DFT results

According to LDA, the (110) surface of CoPdGeSi (P4mm) (4.6 Å film) (remark: doubtful: it includes the strain energy of another functional's geometry) has a surface energy of 1.40 J m-2.
According to r²SCAN, Pb3SSe2 (Immm) has a formation enthalpy of -0.68 eV/atom.
According to LDA (VWN), SnRbCsCl6 (F-43m) (remark: doubtful) has a directionally averaged hole effective mass (harmonic mean) of 1.532 m₀.
According to PBEsol, VTi2CN2 (P3m1) has an electronic density of states near the Fermi level (within about 0.4 eV) of 0.443 states/eV per atom.